First-principles data

La3TlO (#221)
functional: r²SCAN, for the best-conducting or the mean polarisation
remark: above a zero of ε1 at 0.81 eV that is too damped to count
energy of the lowest plasmon for the best-conducting or the mean polarisation: 8.32 eV